Computed values

the reaction Si(CH3)(OH)* → CH3* + SiOH* on Ru(0001) / r²SCAN+rVV10//rev-vdW-DF2 (remark: not checked against measurements) / reaction energy relative to isolated adsorbed species, without coadsorbate interactions: -0.35 eV
dissociation of Al(acac)* into Al* and acac* on Ir(111), acac: acetylacetonate / r²SCAN+rVV10//rev-vdW-DF2 (remark: the same calculation in rev-vdW-DF2 missed its lab check; DFT didn't follow the whole path) / forward barrier Ea,fwd, referenced to the adsorbed reactant: 2.06 eV
gas-phase reaction Ir(acac)3 → Ir(acac)2(CH3) + CH3C(O)CHCO, acac: acetylacetonate / ωB97M-V//PBE0-D3(BJ) (remark: not checked against measurements) / reaction enthalpy at 298 K: 223.3 kJ mol⁻¹
rutile polymorph of TiO2, epitaxial (111) film at -3% misfit strain, monoclinic Cm / DFT (PBEsol) (remark: not checked against measurements) / min. optical phonon freq. at Γ (24 atoms/cell, no NAC): 52 cm-1 / highest zone-centre optical phonon frequency in the 24-atom cell without LO-TO splitting: 849 cm-1
low-density a-InGaZnO4 model with ρ = 4.75 g·cm⁻³, O atom (bonded to 2 Ga and 2 Zn; 3.72 Å from the defect) at interstitial H (charge -1; as a hydroxyl; nearest metals Ga at 2.4 Å, Ga at 2.5 Å, Zn at 2.5 Å, Zn at 3.2 Å and In at 3.4 Å) / LAK on r²SCAN geometries (remark: such values missed their lab check; a learned potential made the glass; metals trap two of the electrons, and in HSE06 such forms are almost never as stable as charge +1; includes a lasting rearrangement of the glass; the sign means little, as η is near 1) / NQCC C_Q for ¹⁷O: -2.12 MHz
NaCl-type AlN with Ge on 6.25% of cation sites, compensated by 2.08% cation-site vacancies, fully relaxed Al44Ge3N48 supercell, one special quasi-random structure / HSE06 on r²SCAN+rVV10 geometries (remark: this method missed its lab check) / calculated band gap (counting any defect levels): 4.61 eV
Si (space group No. 227), Si primary knock-on atom (PKA), primary knock-on atom with 4 bonds to silicon, 0 K simulation cell of 144 atoms, launched roughly 3° off [-3-1-1] and 57° from head-on toward a bonded neighbor, launch line passing 0.2 Å from the silicon atom 4.5 Å ahead / r²SCAN molecular dynamics (remark: not checked against measurements; may be too low, as the damage wasn't relaxed; from the kinematics of one head-on collision with a free atom) / minimum hydrogen ion kinetic energy to reach the recoil threshold for any stable defect: 161 eV / minimum helium ion kinetic energy to reach the recoil threshold for any stable defect: 49.5 eV / minimum boron ion kinetic energy to reach the recoil threshold for any stable defect: 26.9 eV / minimum fluorine ion kinetic energy to reach the recoil threshold for any stable defect: 22.4 eV / minimum argon ion kinetic energy to reach the recoil threshold for any stable defect: 22.3 eV / minimum arsenic ion kinetic energy to reach the recoil threshold for any stable defect: 27.2 eV
monoclinic HfO2, Re incorporated on the Hf sublattice, μ_tot(q = -2) = 1 μB, μ_tot(q = -3) = 0 μB, q = -2 in a metastable atomic configuration / HSE06 hybrid DFT (remark: one charge is never the lowest (negative U); the host also self-traps holes; such energies were too low in their lab check) / vertical PL energy, valence band hole captured by the defect at q = -3: 3.98 eV / vertical optical transition energy for hole ionization at q = -2: 5.70 eV
Cl-covered GaAs(110) at a coverage of 1.5 Cl atoms/nm², starting from the clean surface, cell area 1.35 nm² / rev-vdW-DF2//r²SCAN+rVV10 (remark: r2SCAN+rVV10 missed its lab check on level shifts) / ΔE_vac vs. the unmodified surface (referenced to the potential deep in the slab): 0.42 eV
SnP3 (space group No. 166), structure optimized with r2SCAN / LAK + Boltzmann transport with a constant relaxation time (remark: the same calculation in r2SCAN missed its lab check on Hall coefficients for a constant mean free path) / low-field Hall coefficient R0 for H ∥ a at T = 295 K: -8.31 ×10⁻¹⁰ m³/C / ordinary weak-field Hall coefficient at 295 K with the field along the c axis (negative for electron-like carriers): -5.52 ×10⁻¹⁰ m³/C / direction-averaged initial slope dρ_H/dB of the ordinary Hall resistivity at 295 K (negative if electron-like): -7.38 ×10⁻¹⁰ m³/C
amorphous HfO2/amorphous SiO2 heterostructure, Hf atom (bonded to 6 O at 2.01 to 2.46 Å; 6.0 Å into the amorphous HfO2 from the interface) in a stack / HSE06 ΔSCF (remark: atoms' shifts narrowly missed their lab check; one small model of the interface; the frozen core made Hf's shifts 21% too large in test molecules) / Hf 4f CLS vs. mean BE inside a-HfO2: 0.21 eV
Ga-doped rutile TiO2 with 2 Ga replacing Ti and 1 O vacancy per 8 formula units, lowest-energy arrangement considered, 0% biaxial epitaxial strain, (001) film, space group Cm, ideal rutile axes ordered a ≤ b, single-domain state at 0 K with strain held fixed / DFT-LDA (remark: the same calculation in r2SCAN+rVV10 missed its lab check; functionals disagree on whether it's polar; r2SCAN+rVV10 missed a lab check of how strain shifts anatase's soft mode; undoped rutile TiO2 comes out much too soft) / out-of-plane induced polarization at 1 MV/cm (softer sense): 4.60 μC cm⁻² / stored energy density at an out-of-plane field of 1 MV/cm in the softer direction: 2.29 J/cm³
amorphous InGaO_x (In/Ga = 3/1), O atom (bonded to 4 In at 2.06 to 2.33 Å), quenched structure 2, no defects / r²SCAN with semicore states (remark: such values missed their lab check; a learned potential made the glass) / NQCC C_Q for ¹⁷O: -2.87 MHz
adsorbed Al atom on Al/Ru-terminated Ru2Al3(110) (Os2Al3 structure), unreconstructed / r2SCAN meta-GGA (remark: not checked against measurements; this ideal face wouldn't be stable in equilibrium; uses lower magnetic states in which it wasn't relaxed) / E_form^eff (T = 300 °C, vs. bulk crystal at exact stoichiometry): 0.05 eV
bare Pt(111), etch step CH3F(g) → CH3 (on 1 Pt) + F (on 1 Pt) (CH3F breaking its C-F bond), 1.07 nm² cell / RPBE//r²SCAN+rVV10 (remark: not checked against measurements; its electronic state is in doubt) / ΔE‡ relative to the adsorbed state: 2.05 eV / apparent activation barrier relative to the separated reactants: 2.23 eV / Ea,rev: 1.78 eV / largest cumulative energy rise between any state and a later one on the reaction pathway: 2.23 eV
isolated slab with 12 metal-atom layers built from bulk ferroelectric Pca21 Hf0.5Zr0.5O2 in the (100) orientation, polar c axis, layer-by-layer Hf/Zr ordering, no adsorbates / r²SCAN+rVV10 (remark: not checked against measurements) / specific surface energy (mean of both faces): 1.88 J/m2 / energy above the bulk monoclinic (P21/c) polymorph: 288.5 meV per cation / energy of the uncleaved crystal above the bulk monoclinic phase (space group P21/c): 38.7 meV per cation / vacuum level of the positively polarized surface relative to the negatively polarized surface: -0.46 eV
I-covered Cu(100) at a coverage of 7.9 I atoms/nm², starting from the clean surface, removal of one surface atom as CuI(g), cell area 1.01 nm² / RPBE//r²SCAN+rVV10 (remark: not checked against measurements; a rebuilt layer, which a real surface needn't reach; an upper bound) / ΔE_removal at the most favorable site found, with any ligands drawn from the surface: 1.42 eV
gas-phase dissociative ionization e⁻ + SiF(OMe)3 → SiF(OMe)2 + OCH3⁺ (rearranged) + 2 e⁻ / ωB97M-V//ωB97X-D3(BJ) (remark: not checked against measurements) / 0 K thermochemical threshold energy: 12.53 eV
Nb4AlC3 (space group No. 194), structure optimized with r2SCAN / LAK / ballistic conductance per unit area across the (0001) plane: 0.250 ×10¹⁵ S/m² / ballistic conductance per unit area across the (10-10) plane: 0.377 ×10¹⁵ S/m² / ballistic conductance per unit area across the (11-20) plane: 0.382 ×10¹⁵ S/m² / ballistic conductance per unit area across the (10-11) plane: 0.376 ×10¹⁵ S/m²
ion-pair dissociation of gaseous Zn(CF3) into Zn⁺ and CF3⁻ by electron impact / CCSD(T)//ωB97X-D3(BJ) (remark: not checked against measurements) / 0 K thermochemical threshold energy: 8.37 eV
H-covered silicon (001) surface with 2×1 periodicity, apart from the reaction site, containing one P atom in the nearest like top-layer site not bonded to the reaction site, reaction Cl* + H* → HCl(g) (recombinative desorption) at neighbouring atoms of two dimers in one row (Si-Cl and Si-H), H-free P, 2.36 nm² cell / RPBE//r²SCAN+rVV10 (remark: not checked against measurements) / reaction energy with products at infinite separation: 2.73 eV / ΔE(ads. products), pre-desorption reaction energy: 2.83 eV / desorption energy of the gaseous product: -0.10 eV
amorphous In-Ga-Zn-O (In:Ga:Zn = 2:1:2), O atom (bonded to 1 In and 2 Ga; to 2 In and 2 Ga without the defect; 2.87 Å from the defect) at an O vacancy holding one H (charge +1; as H on metal; the missing O was bonded to 1 In, 1 Ga and 2 Zn; nearest metals Zn at 2.0 Å, Zn at 2.0 Å, Ga at 2.2 Å, In at 2.9 Å and Zn at 3.1 Å) / r2SCAN meta-GGA (remark: such values missed their lab check; a learned potential made the glass; includes a lasting rearrangement of the glass) / NQCC C_Q for ¹⁷O: 4.67 MHz / ηQ: 0.22
the aqueous cleavage of the Si-N bond of Si(NH2)F2-NH2 (a cluster model of silicon nitride) by HF with H3O⁺, 3 further explicit waters, etchant at 1 mol/L, its parts already together, associative path / PBE0-D3(BJ)/SMD//B3LYP-D4 (remark: this method missed its lab check) / G(fifth intermediate, adduct) − G(separated reactants) at 25 °C: -118.6 kJ mol⁻¹ / relative free energy ΔG of the Si–N bond-breaking transition state TS5 at 25 °C (separated reactants taken as zero): -57.1 kJ mol⁻¹ / Gibbs energy ΔG of the post-reactive complex relative to the reactants at infinite separation (25 °C): -139.8 kJ mol⁻¹
zinc-blende SiGe (space group F-43m), interstitial B, an ordered alloy, net spin 1 μB at charge 0 and 0 μB at charge -1, in a metastable form at charge -1 / HSE06 hybrid DFT (remark: one charge is never the lowest (negative U); a lower electronic state was found; such barriers missed their lab check, and real ones can be far lower) / classical barrier to electron trapping by the defect in charge state 0, from configuration-coordinate curves: 0.01 eV / Marcus barrier height for electron trapping at the defect with charge 0: 0.01 eV